Simulation summary

According to MACE-MPA-0 (machine-learned potential), CdSnO₃ (cadmium metastannate) (Cm) has an atomic volume of 13.0 A^3/atom.